First-principles data

At the r2SCAN+rVV10 level, GdHBrF [#166] shows a mean atomic volume of 16.9 A^3/atom.
According to r2SCAN meta-GGA, Co2S3 [Pbcn] has a mean atomic volume of 13.5 A^3/atom.
At the r2SCAN+rVV10 level, V3TaTe8 [#187] shows a mean atomic volume of 26.4 A^3/atom.
At the r2SCAN+U level, WBi3O7 [#5] shows a mean atomic volume of 14.8 A^3/atom.
At the r2SCAN+rVV10 level, Ba5Sb4 [#64] shows a mean atomic volume of 40.7 A^3/atom.
At the r2SCAN meta-GGA level, alpha-Al11La3 shows a mean atomic volume of 21.0 A^3/atom.
At the r2SCAN+U level, Rh3CuCa2O8 [#8] shows a mean atomic volume of 12.7 A^3/atom.
At the r2SCAN+rVV10 level, Pu2RbCl7 [#65] shows a mean atomic volume of 32.2 A^3/atom.
According to r2SCAN+U, Zn2FeV3O11 [P-1] has a mean atomic volume of 12.2 A^3/atom.
According to r2SCAN meta-GGA, InPd4La2Sb3 [#115] has a mean atomic volume of 22.7 A^3/atom.
According to r2SCAN+rVV10, C8H2Cl2N2O2 [#62] has a mean atomic volume of 13.4 A^3/atom.
At the r2SCAN meta-GGA level, HfSc3As4 [#65] shows a mean atomic volume of 20.2 A^3/atom.
At the r2SCAN+rVV10 level, C14H14N4O3 [P-1] shows a mean atomic volume of 9.1 A^3/atom.
According to r2SCAN meta-GGA, Ag4PdSr [#187] has a mean atomic volume of 20.8 A^3/atom.
According to r2SCAN meta-GGA, Ga4Au3RhY2 [#115] has a mean atomic volume of 18.9 A^3/atom.
At the r2SCAN meta-GGA level, Nb2YCaO7 [#74] shows a mean atomic volume of 12.6 A^3/atom.